Simulation summary

| compound | space group | case | method | theoretical smallest direct gap [eV] |
|---|---|---|---|---|
| InAl2P2As | I-4m2 | -1.2% uniaxial strain along [110] | HSE06 | 2.480 |
| orthorhombic In4GaP4Sb | Imm2, #44 | - | N12-SX | 0.953 |
| tetragonal Cs2GeCl5I | I4mm, #107 | - | HSE06 | 2.204 |
| trigonal InGa7Se6S2 | P3m1, #156 | under uniaxial strain of -2% in the [11-20] direction | rVV10 | 0.454 |